Computed values

r2SCAN meta-GGA gives AlLa2N3 [#15] a shear modulus of elasticity of 66 GPa and a tensile modulus of 170 GPa.
r2SCAN meta-GGA gives the (0001) facet of AgAl2CGa [#166] a surface energy σ of 0.8 J m⁻².
HSEsol gives OS5Te24Zn30 [#1] a computed VBM–CBM gap of 1.4 eV.
HSE06 hybrid DFT gives AsBGeO8Ti [#144] a cell volume per atom of 13 A^3/atom.
r2SCAN meta-GGA gives the (310) facet of O12Si4Sr2Th [#125] (remark: may be polar) a surface energy σ of 1.4 J m⁻².
r2SCAN meta-GGA predicts that the (106) facet of LaN5NbTi3 [#59] has a surface energy σ of 1.2 J m⁻².
r2SCAN meta-GGA predicts that N3SbZr4 [#194] has a magnetic moment of 0.0 μ_B/atom.
r2SCAN meta-GGA predicts that CuAlP4 [P41] has a formation energy per atom of -0.3 eV/atom.
r²SCAN+rVV10 gives As12Sb11Te36W [#6] a largest atom-resolved magnetic moment of 1.71 μ_B, a magnetic polarization J of 0.00 T and a ferromagnetic stabilization energy relative to the lowest competing magnetic order of -8 meV per magnetic atom.
the study of doping limits (r²SCAN+rVV10, against HSE06's band edges) gives Ge2Na2Se5 [#33] a p-type Fermi level limit above E_v of 0.31 eV, an n-type pinning energy below the CBM of 0.34 eV and a higher of the two doping limits, each measured into the gap from its band edge of 0.34 eV.
RPBE predicts that the (100) facet of RhRu [#51] has an E_ads(N) from RPBE of -0.57 eV, an E_ads(O) from RPBE of -0.08 eV and a difference in energy of adsorption (N minus O) at the GGA-RPBE level of -0.48 eV.
HSE06 hybrid DFT gives CsF8TlZr [#15] a formation energy per atom of -3.0 eV/atom.
r2SCAN meta-GGA gives S3Se2Sn2Sr3 [#166] a magnetic moment of 0.0 μ_B/atom.
r2SCAN meta-GGA predicts that SrTe2O7 [P31] has a cell volume per atom of 14 A^3/atom.
r2SCAN meta-GGA gives FPb26RbSe26 [#225] a shear modulus of elasticity of 25 GPa and a tensile modulus of 63 GPa.
r²SCAN+U predicts that CoO12Rb2Te3 [#12] has a magnetic moment of 0.0 μ_B/atom.
r2SCAN meta-GGA gives Ca2GeMgS4 [#156] a cell volume per atom of 21 A^3/atom.
r2SCAN meta-GGA gives monoclinic cobalt diantimonide [#14] a mass per unit volume of 8.34 g/cm^3, an energy above the convex hull of competing phases of 36 meV atom⁻¹, an E_coh of 3.36 eV/atom and a density of states at the Fermi energy of 0.11 per eV per atom. Experimentally, CoSb2 (P21/c) has a density of 8.37 g/cm³ (arsenopyrite, 298 K).
r2SCAN meta-GGA gives BaBi2SrTc6Zr8 [#51] a formation energy per atom of -0.5 eV/atom.
r2SCAN meta-GGA gives CaSi2Th [#15] a bulk modulus B of 75 GPa.
HSE06 hybrid DFT predicts that Al2As3In [#9] has a computed smallest valence-to-conduction band separation at the same k-point of 2.04 eV.
r²SCAN, with faces that a learned potential relaxed and DFT didn't gives SSe2 [#5] a formation energy of a 5 nm nanoparticle from MLIP-relaxed slabs (no DFT relaxation) of 0.091 eV/atom.
r2SCAN meta-GGA predicts that BCo32Si15 [#8] has a mass per unit volume of 7.74 g/cm^3, an energy above the convex hull of competing phases of 26 meV atom⁻¹, an E_coh of 5.03 eV/atom and a density of states at the Fermi energy of 0.47 per eV per atom.
r²SCAN, harmonic predicts that CuAlGeSiP4 [I-4] has a lowest zone-centre optical mode frequency calculated with r2SCAN (negative if imaginary) of 120 cm-1, a highest q = 0 phonon frequency from the analytic part of the r2SCAN dynamical matrix of 490 cm-1, a minimum r2SCAN phonon frequency at cell-doubling zone-boundary points (negative if imaginary) of 85 cm-1, a max. imag. phonon freq. (r2SCAN, listed as negative, 0 if none) of 0 cm-1, a highest lattice vibrational frequency from the r2SCAN meta-GGA of 503 cm-1 and a mean phonon wavenumber at the r²SCAN level of 286 cm-1.